W diffusion along the coincidence interface of Mo(001) with TiN(001), domain-matched at 8:9 surface unit cells, 45° twist, TiN carrying strains of -0.7% and -0.7% | DFT (r2SCAN) (remark: this method missed its lab check; an idealized interface) | activation energy for diffusion along [010] (including any defect formation energy) 2.47 eV | activation energy for diffusion along [-100] (including any defect formation energy) 2.47 eV | change in diffusion activation energy from bulk to boundary (direction of lowest activation energy) -2.25 eV | Qgb − Qv + E_seg (minimum over directions, E_seg < 0 for segregation) -2.09 eV